Q: What does DFT-PBEsol give for neutral As on the Zr site (14-fold site) in Zr6RhAs2 (P31m) (calculated in a cell of 27 atoms)?
A: The density of states within about 0.4 eV of the Fermi level is 0.712 states/eV per atom.

Task: estimate the DFT-r2SCAN result for Cl replacing Br (next to 3 Sc and 1 Y) in Y2Sc2BBr5 (C2/m) (site fraction 1/15).
Answer: density of states within about 0.4 eV of the Fermi level 0.386 states/eV per atom

Q: What does r²SCAN+D3(BJ) give for a neutral In-on-As antisite (site 4 of 8) in In3AlAs4 (Cm) (48-atom cell, from the pure elements) (remark: doubtful: it includes the strain energy of another functional's geometry)?
A: The formation energy is 2.36 eV.

Task: estimate the DFT (LDA) result for PtB (I4/mmm) (remark: doubtful: it includes the strain energy of another functional's geometry).
Answer: formation energy -0.10 eV per atom

Task: estimate the PET-OMat-S (machine-learned potential) result for a (010) slab of PbSnSSe (Cm) (thickness t = 18.8 Å).
Answer: surface energy 0.26 J/m²

Task: estimate the DFT-r2SCAN result for a (10-11) slab of V4W (R-3m) (thickness t = 10.6 Å).
Answer: density of states within about 0.2 eV of the Fermi level 1.234 states/eV per atom

Q: What does MS1 give for Ti5IrGa2 (I4/mmm)?
A: The density of states within about 0.2 eV of the Fermi level is 0.637 states/eV per atom.

Q: What does HSEsol give for Ga replacing Cu (site 2 of 3) in eta2-AlCu (dopant: Ga, 20%)?
A: The density of states within about 0.4 eV of the Fermi level is 0.236 states/eV per atom.